Calculated properties

α-cristobalite SiO2(101) with 4.9 single silanols per nm², etch step (*O)SiF3 + H2(g) → *OH + SiHF3(g) (H2 breaking the last Si-O back bond; once the site has reacted with 2 HF), 1.63 nm² cell
functional: HSE06-D3(BJ)//r2SCAN+rVV10
remark: r2SCAN+rVV10 missed its lab check on barriers
activation barrier (from the adsorbed state): 2.29 eV
transition-state energy (relative to the separated reactants): 2.21 eV
reverse barrier (from the adsorbed products): 1.33 eV
overall barrier (largest rise from any state to a later one, desorption included): 2.29 eV

otherwise H-passivated Si(001)-2×1 surface, reaction PH3(g) → PH2* + H* (dissociative adsorption) at neighbouring atoms of two dimers in one row (bare Si and bare Si), 2.36 nm² simulation cell
functional: HSE06-D3(BJ)//r2SCAN+rVV10
remark: r2SCAN+rVV10 missed its lab check on barriers
activation barrier (from the adsorbed state): 0.08 eV
transition-state energy (relative to the separated reactants): -1.06 eV
reverse barrier: 1.63 eV

otherwise clean Si(001)-(2×1) with all first-layer atoms being Ge, reaction SiH2CH3* → SiH(CH3)* + H* (decomposition of an adsorbed fragment; the group's H moves to a surface Ge atom that is three or more bonds from its site, and its Si atom bonds to a surface Ge atom that is two bonds from its site) at the two atoms of one dimer (Ge-SiH2CH3 and Ge-H), 2.36 nm² simulation cell
functional: rev-vdW-DF2//r2SCAN+rVV10
remark: r2SCAN+rVV10 missed its lab check on barriers; a state with two lone dangling bonds may have a lower, spin-polarized form; the saddle may be that of another motion
activation barrier: 1.41 eV
reverse barrier: 0.96 eV

amorphous Si3N4 with 4.3 NH2 and 4.3 NH per nm², reaction BuNH2 → C4H10N* + H* (by N-H scission, opening one of the surface's Si-N bonds; BuNH2 = butylamine), 1.16 nm² cell
functional: optB88-vdW//r2SCAN+rVV10
remark: r2SCAN+rVV10 missed its lab check on barriers; its edge-sharing tetrahedra may be unusually reactive; one patch of a glass that a learned potential made; the slab has a lower form
activation barrier (from the adsorbed state): 1.52 eV
transition-state energy (relative to the separated reactants): 0.57 eV

clean cobalt (0001) surface, reaction hexyne → C6H9* + H* (by C-H scission; hexyne = 3-hexyne), 0.84 nm² periodic slab model
functional: r2SCAN+rVV10
remark: this method missed its lab check on barriers
activation barrier (from the adsorbed state): 0.64 eV
transition-state energy (relative to the separated reactants): -2.52 eV